Calculated properties

Rh14CuAl in P4/mmm, neutral Al-on-Rh antisite (site 4 of 5), 32-atom cell, from the pure elements / AM05 (remark: doubtful: it includes the strain energy of another functional's geometry) / formation energy -2.0 eV
Pt2Al3 in P-3m1, No. 164, Pb atom occupying a Pt lattice site, 1 out of 18 / DFT (r2SCAN) / a 4.256 Å / cell parameter along the c axis 5.193 Å / avg. dopant–NN distance (11 neighbors) 2.908 Å / volumetric strain based on volume per atom 2.203 %
anti-ThCr2Si2-type Gd2BiO2, Ta atom occupying a Gd lattice site, with 25% tantalum / MGGAC / near-Fermi-level density of states (DOS, window half-width ≈ 0.4 eV) 0.282 states/eV per atom / spin polarization near E_F 23.25 % / net spin magnetic moment per cell 21.45 μ_B / largest local magnetic moment (spin contribution) 6.816 μ_B
ordered Sc0.2In0.8N, (100) surface slab, thickness ≈ 7 Å, indexed as {310} in the underlying cubic cell, Ga substituted for the outermost In / DFT (PBEsol) / ⟨d_NN⟩ 2.095 Å / distance between the outermost atomic planes 7.420 Å / distance from a substituted site to the nearest host atom in the film 1.997 Å
ordered ZnS0.4Te0.6 in I-4m2, No. 119, Ga atom occupying a Zn lattice site (next to 4 S), 1 out of 15 / DFT (r2SCAN) / substitution energy 1.6 eV
ordered Hg0.25Zn0.75S (11-20) in P3m1, No. 156, t_film = 9.6 Å / r2SCAN+rVV10 / VBM depth below vacuum 6.1 eV
Ag12Zn3Ga in P4/mmm, No. 123, neutral antisite Zn on the Ag sublattice (site 1 of 5), 32-atom simulation cell / HSE12s / near-Fermi-level density of states (DOS, window half-width ≈ 0.4 eV) 0.268 states/eV per atom
CrMnAl2 in P4mm, (110) surface, 6.1 Å film / PET-OMat-S (machine-learned potential) / surface formation energy 1.8 J/m^2
Ta3Mo5 in Cmmm, No. 65, neutral antisite Mo on the Ta sublattice (site 1 of 2), Mo-rich limit, 32-atom supercell / PET-OMat-S (machine-learned potential) / formation energy -0.1 eV
K2TlPO4 in Imm2, No. 44 / r2SCAN+D4 / mean atomic volume 17 A^3/atom
PdGeTe in P213, neutral Pd-on-Te antisite, 24-atom cell, from the pure elements / r2SCAN+rVV10 (remark: doubtful: it includes the strain energy of another functional's geometry) / formation energy 1.6 eV
ordered ZnS0.75Te0.25 in I-42m, No. 121 / DFT (PBEsol) / elastic constant C33 95.47 GPa / elastic constant C44 43.22 GPa / highest Γ-point phonon frequency of the simulation cell 316.1 cm⁻¹ / VRH Poisson's ratio 0.307 / longitudinal wave speed c_L in a polycrystal 4.848 km s⁻¹ / shear sound speed (polycrystalline) 2.560 km s⁻¹